DFT results

cubic diamond (C), N in an interstitial position, charge 0, spin 1/2, about C2v symmetry, nucleus: C with 1 N at 1.27 Å and 2 C at 1.42 Å, with the most spin / HSE06 / ¹³C hyperfine A-tensor eigenvalue closest to zero 7.96 MHz / principal ¹³C hyperfine coupling constant of intermediate magnitude 8.69 MHz / largest-magnitude principal component of the carbon-13 HFC tensor 258 MHz / core-polarization correction to the ¹³C Fermi-contact hyperfine coupling -99.1 MHz
solid Ir(C7H5O2)(CO)2 (C7H5O2 has SMILES O=c1cccccc1[O-]), hypothetical molecular crystal, P21/c, primitive cell containing 4 f.u., structure prototype: the Rh analog / r2SCAN-D4//rev-vdW-DF2 (remark: the same calculation in rev-vdW-DF2 missed its lab check on differences between like compounds) / static energy of sublimation ΔE<sub>sub</sub>, phonons and molecular vibrations excluded 114.4 kJ mol⁻¹ / ΔH<sub>sub</sub>(298 K) estimated as ΔE<sub>static</sub> − 2RT 109.4 kJ mol⁻¹ / D4 dispersion correction to the static sublimation energy 62.1 kJ mol⁻¹
CH<sub>3</sub>F(ads) → CH<sub>3</sub>(ads) + F(ads) on Al-terminated γ-TiAl(110) / r2SCAN+rVV10//rev-vdW-DF2 (remark: not checked against measurements; the slab's lower magnetic state isn't used) / Δ<sub>r</sub>E for separately adsorbed species -1.72 eV
monoclinic HfO<sub>2</sub>, Al-N pair (Al<sub>Hf</sub>–N<sub>O</sub>), charge -1, spin 1/2, on the O site with 3 Hf at a mean 2.08 Å, about C1 symmetry, nucleus: Hf with 6 O at 2.03 to 2.28 Å and 1 N at 2.17 Å, 2.17 Å from the atom with the most spin / PBEsol on HSE06 geometries (remark: this charge is never the stable one) / Voronoi spin population of the atom 0.004 electrons